Ba3(BO3)Br3 in #2
functional: r²SCAN+rVV10 shifted to the HSE06 gap
refractive index at 589 nm (at 54° from b): 1.83
refractive index at 589 nm (at 14° from a): 1.83
refractive index at 589 nm (at 31° from c): 1.84

ScPuO3 in Pnma
functional: r²SCAN shifted to the HSE06 gap
refractive index at 589 nm (along a): 2.16
refractive index at 589 nm (along b): 2.20
refractive index at 589 nm (along c): 2.19